stannite Cu₂MnSnS₄, (110) in-plane biaxial strain of +1.5% | PBEsol+DMFT | largest long-lived d-shell local moment in the paramagnetic state: 4.481 Bohr magnetons | largest unscreened (instantaneous) d-shell local moment: 4.527 Bohr magnetons
CoPt₂Ni intermetallic (P2/m), (001) in-plane biaxial strain of -1.2% | PBEsol+DMFT | largest long-lived d-shell local moment in the paramagnetic state: 1.586 Bohr magnetons | largest unscreened (instantaneous) d-shell local moment: 1.884 Bohr magnetons | QP mass enhancement: 3.413
La2Rh3Ge (R-3m), -1.5% biaxial strain in the (0001) plane | PBEsol+DMFT | largest long-lived d-shell local moment in the paramagnetic state: 0.027 Bohr magnetons | largest unscreened (instantaneous) d-shell local moment: 1.205 Bohr magnetons | QP mass enhancement: 1.060
Ti₄GeC₂S (P-6m2), cell parameters taken from Hf₄GeC₂S | PBEsol+DMFT | largest long-lived d-shell local moment in the paramagnetic state: 0.088 Bohr magnetons | largest unscreened (instantaneous) d-shell local moment: 1.564 Bohr magnetons | QP mass enhancement: 1.142
Ni₃PtN (nickel platinum nitride) (Pm-3m) | PBEsol+DMFT | largest long-lived d-shell local moment in the paramagnetic state: 0.207 Bohr magnetons | largest unscreened (instantaneous) d-shell local moment: 1.092 Bohr magnetons | QP mass enhancement: 1.529
Ca₂Rh₃Sb (calcium rhodium antimonide) (R-3m) | PBEsol+DMFT | largest long-lived d-shell local moment in the paramagnetic state: 0.055 Bohr magnetons | largest unscreened (instantaneous) d-shell local moment: 1.084 Bohr magnetons | QP mass enhancement: 1.134
CaLa₂YRu intermetallic (P4/mmm) | PBEsol+DMFT | largest long-lived d-shell local moment in the paramagnetic state: 0.009 Bohr magnetons | largest unscreened (instantaneous) d-shell local moment: 1.444 Bohr magnetons | QP mass enhancement: 1.012
Cr₆PdPtN₂ (chromium palladium platinum nitride) (Fm-3m) | PBEsol+DMFT | largest long-lived d-shell local moment in the paramagnetic state: 1.054 Bohr magnetons | largest unscreened (instantaneous) d-shell local moment: 2.311 Bohr magnetons | QP mass enhancement: 2.162
NbSi (niobium silicide) (Fm-3m) | PBEsol+DMFT | largest long-lived d-shell local moment in the paramagnetic state: 0.116 Bohr magnetons | largest unscreened (instantaneous) d-shell local moment: 1.717 Bohr magnetons | QP mass enhancement: 1.090
WMoNiAl intermetallic (F-43m) | PBEsol+DMFT | largest long-lived d-shell local moment in the paramagnetic state: 0.141 Bohr magnetons | largest unscreened (instantaneous) d-shell local moment: 1.661 Bohr magnetons | QP mass enhancement: 1.211
D022 VPt₃, under uniaxial strain of +1.5% in the [110] direction | PBEsol+DMFT | largest long-lived d-shell local moment in the paramagnetic state: 0.667 Bohr magnetons | largest unscreened (instantaneous) d-shell local moment: 1.979 Bohr magnetons | QP mass enhancement: 1.395
TaNi intermetallic (P4/mmm) | PBEsol+DMFT | largest long-lived d-shell local moment in the paramagnetic state: 0.087 Bohr magnetons | largest unscreened (instantaneous) d-shell local moment: 1.058 Bohr magnetons | QP mass enhancement: 1.163
W₄Nb intermetallic (P-1) | PBEsol+DMFT | largest long-lived d-shell local moment in the paramagnetic state: 0.069 Bohr magnetons | largest unscreened (instantaneous) d-shell local moment: 1.698 Bohr magnetons | QP mass enhancement: 1.015
Pd₄S (palladium sulfide) (P-42₁c) | PBEsol+DMFT | largest long-lived d-shell local moment in the paramagnetic state: 0.033 Bohr magnetons | largest unscreened (instantaneous) d-shell local moment: 0.713 Bohr magnetons | QP mass enhancement: 1.091
Pt₂NiAl intermetallic (P4/mmm) | PBEsol+DMFT | largest long-lived d-shell local moment in the paramagnetic state: 0.307 Bohr magnetons | largest unscreened (instantaneous) d-shell local moment: 1.035 Bohr magnetons | QP mass enhancement: 1.678
BaNiSn₃ intermetallic (I4mm), (001) in-plane biaxial strain of +2% | PBEsol+DMFT | largest long-lived d-shell local moment in the paramagnetic state: 0.048 Bohr magnetons | largest unscreened (instantaneous) d-shell local moment: 0.947 Bohr magnetons | QP mass enhancement: 1.104